Crystal  Space group  Case  Method  Remark  Result
PdSe6Br2  P-1  -  an independent-particle absorption spectrum (r2SCAN, shifted to HSE06's gap)  -  absorption onset (α = 1 μm⁻¹) 1.85 eV; IPA optical dielectric constant 8.63; polarization-dependent absorption edge shift 0.26 eV; theoretical absorption onset relative to the band gap 0.36 eV
RbLiPb2Te3  R3m  gap: own, wavelength: 589, thickness: 500  r2SCAN+rVV10 with independent particles and r2SCAN+rVV10's gap, where absorption reaches 1 per μm  by direct transitions alone, 0.06 eV above the indirect gap  absorption onset (α = 1 μm⁻¹) 1.79 eV
BaAcAgO3  Pmmn  -  r2SCAN with independent particles and HSE06's gap, where absorption reaches 1 per μm  by direct transitions alone, 0.35 eV above the indirect gap  absorption onset (α = 1 μm⁻¹) 2.10 eV
Ba6P2NCl3  C2/m  -  an independent-particle absorption spectrum (r2SCAN, shifted to HSE06's gap)  -  absorption onset (α = 1 μm⁻¹) 1.86 eV; IPA optical dielectric constant 5.08; polarization-dependent absorption edge shift 0.30 eV; theoretical absorption onset relative to the band gap 0.07 eV
Hg6(PF6)Te4F3  R-3  -  r2SCAN with independent particles and HSE06's gap, where absorption reaches 1 per μm  by direct transitions alone, 0.18 eV above the indirect gap  absorption onset (α = 1 μm⁻¹) 3.99 eV
KCu3Te2  C2/m  -  r2SCAN+rVV10 with independent particles and HSE06's gap, where absorption reaches 1 per μm  0.45 eV above the gap  absorption onset (α = 1 μm⁻¹) 1.55 eV
Li4CdN2  R3m  -  r2SCAN+rVV10 with independent particles and r2SCAN+rVV10's gap, where absorption reaches 1 per μm  -  absorption onset (α = 1 μm⁻¹) 1.21 eV
CsMoO2(AsO4)  Fddd  -  r2SCAN with independent particles and HSE06's gap, where absorption reaches 1 per μm  -  absorption onset (α = 1 μm⁻¹) 4.45 eV